First-principles data

| compound | symmetry | system | functional | remark | result |
|---|---|---|---|---|---|
| rhombohedral As6O24SrZr4 | R-3, No. 148 | O vacancy (V_{O}), site 18f at 0.01 0.18 0.09 | HSE | - | (2+/0) level relative to the valence band maximum 2.67 eV; (2+/0) level's depth below the conduction band minimum 3.74 eV |
| monoclinic N10Si7Sr | Pc, No. 7 | N antisite on the Si site (N_{Si}), site 2a at 0.65 0.38 0.28 | r²SCAN with HSE06 band edges | further charges may be stable | (2-/3-) level relative to the valence band maximum 3.76 eV; (2-/3-) level's depth below the conduction band minimum 1.56 eV |
| monoclinic AgAuSe3Te | P21/m, No. 11 | H interstitial (H_{i}) | HSE | - | (1+/0) level relative to the valence band maximum 0.20 eV; (1+/0) level's depth below the conduction band minimum 0.02 eV |
| monoclinic O24Ti7Zr5 | Pc, No. 7 | Nb-on-Ti substitution (Nb_{Ti}), site 2a at 0.35 0.08 0.75 | HSE | - | (1+/0) level relative to the valence band maximum 4.02 eV; (1+/0) level's depth below the conduction band minimum 0.81 eV |
| cubic ordered Mg0.25Hg0.75Te | P-43m, No. 215 | H interstitial (H_{i}) | DD-RSH-CAM | - | (1+/0) level relative to the valence band maximum 1.01 eV; (1+/0) level's depth below the conduction band minimum 0.00 eV |
| monoclinic C8H20Cl4N2Pb | P21/c, No. 14 | H vacancy (V_{H}), site 4e at 0.48 0.71 0.28 | DD-RSH-CAM | further charges may be stable; By its imaginary polar vibration the perfect crystal would distort at 0 K, and these numbers are for the undistorted form | (1+/0) level relative to the valence band maximum 1.76 eV; (1+/0) level's depth below the conduction band minimum 3.58 eV; (0/1-) level relative to the valence band maximum 5.05 eV; (0/1-) level's depth below the conduction band minimum 0.29 eV |
| tetragonal Au2S2Sr | I41/amd, No. 141 | Li-on-Sr substitution (Li_{Sr}) | r²SCAN+rVV10 with HSE06 band edges | - | (0/1-) level relative to the valence band maximum 0.05 eV; (0/1-) level's depth below the conduction band minimum 2.37 eV |
| LiAlTe2 | I-42d | N on Te's site | HSE | further charges may be stable | (0/1-) level relative to the valence band maximum 0.32 eV; (0/1-) level's depth below the conduction band minimum 2.76 eV |
| cubic ordered Cd0.125Zn0.875Se | F-43m, No. 216 | Zn vacancy (V_{Zn}), site 4b at 0.5 0.5 0.5 | r²SCAN with HSE06 band edges | - | (1-/2-) level relative to the valence band maximum 0.88 eV; (1-/2-) level's depth below the conduction band minimum 1.34 eV |
| orthorhombic AlBa3F9 | Pnma, No. 62 | Ti-on-Al substitution (Ti_{Al}) | DD-RSH-CAM | - | (2-/3-) level relative to the valence band maximum 11.35 eV; (2-/3-) level's depth below the conduction band minimum 1.39 eV |
| monoclinic InS3Si | C2/m, No. 12 | F-on-S substitution (F_{S}), site 4i at 0.31 0 0.11 | r²SCAN+rVV10 with HSE06 band edges | - | (1+/0) level relative to the valence band maximum 1.76 eV; (1+/0) level's depth below the conduction band minimum 0.53 eV; (0/1-) level relative to the valence band maximum 1.83 eV; (0/1-) level's depth below the conduction band minimum 0.46 eV |
| orthorhombic Ba2InSbSe5 | Cmc21, No. 36 | N-on-Se substitution (N_{Se}), site 4a at 0 0.28 0.03 | r²SCAN+rVV10 with HSE06 band edges | further charges may be stable; By its imaginary polar vibration the perfect crystal would distort at 0 K, and these numbers are for the undistorted form | (1+/1-) level relative to the valence band maximum 0.24 eV; (1+/1-) level's depth below the conduction band minimum 1.23 eV |
| Y2TeSe2 | Immm | F on Se's site | r²SCAN+rVV10 with HSE06 band edges | - | (1+/0) level relative to the valence band maximum 2.11 eV; (1+/0) level's depth below the conduction band minimum 0.03 eV |
| monoclinic Be2Se3Zn | Cc, No. 9 | Zn vacancy (V_{Zn}) | r²SCAN with HSE06 band edges | - | (1-/2-) level relative to the valence band maximum 1.40 eV; (1-/2-) level's depth below the conduction band minimum 2.14 eV |
| SrLuCuS3 | Cmcm | Lu on Sr's site | r²SCAN with HSE06 band edges | - | (1+/0) level relative to the valence band maximum 2.23 eV; (1+/0) level's depth below the conduction band minimum 0.04 eV |
| CaAgScS3 | P21/m | Fe on Sc's site | HSE | - | (0/1-) level relative to the valence band maximum 0.19 eV; (0/1-) level's depth below the conduction band minimum 1.37 eV |
| theta-Al2O3 | - | Si-on-Al substitution (Si_{Al}) | PBE0 | - | (1+/1-) level relative to the valence band maximum 6.58 eV |
| orthorhombic ordered W0.5Mo0.5S2 | Amm2, No. 38 | H interstitial (H_{i}) | r²SCAN+rVV10 with HSE06 band edges | - | (1+/0) level relative to the valence band maximum 0.96 eV; (1+/0) level's depth below the conduction band minimum 0.57 eV; (0/1-) level relative to the valence band maximum 1.22 eV; (0/1-) level's depth below the conduction band minimum 0.31 eV |
| rhombohedral Ag3F6Na3O6W2 | R-3, No. 148 | O vacancy (V_{O}) | DD-RSH-CAM | - | (2+/0) level relative to the valence band maximum 3.01 eV; (2+/0) level's depth below the conduction band minimum 3.11 eV; (0/1-) level relative to the valence band maximum 3.98 eV; (0/1-) level's depth below the conduction band minimum 2.13 eV; (1-/2-) level relative to the valence band maximum 5.72 eV; (1-/2-) level's depth below the conduction band minimum 0.40 eV |
| monoclinic Ca2Ge3O8 | C2/m, No. 12 | H interstitial (H_{i}) | DD-RSH-CAM | - | (1+/1-) level relative to the valence band maximum 5.61 eV; (1+/1-) level's depth below the conduction band minimum 1.25 eV |
| tetragonal AgBSe2 | I-42d, No. 122 | As-on-Se substitution (As_{Se}) | HSE | - | (0/1-) level relative to the valence band maximum 0.96 eV; (0/1-) level's depth below the conduction band minimum 1.66 eV |
| bixbyite In2O3 | Ia-3, No. 206 | Ga–Ga defect pair (Ga_{In}–Ga_{In}) | r²SCAN | - | (1+/0) level relative to the valence band maximum -0.06 eV |
| orthorhombic MgO6PdPt2 | Cmmm, No. 65 | N-on-O substitution (N_{O}), site 8p at 0.21 0.37 0 | DD-RSH-CAM | - | (0/1-) level relative to the valence band maximum 1.54 eV; (0/1-) level's depth below the conduction band minimum 1.10 eV |
| defect chalcopyrite Al2Te4Zn | - | Te vacancy (V_{Te}) | HSE | - | (2+/0) level relative to the valence band maximum 0.66 eV; (2+/0) level's depth below the conduction band minimum 1.78 eV; (0/2-) level relative to the valence band maximum 1.73 eV; (0/2-) level's depth below the conduction band minimum 0.71 eV |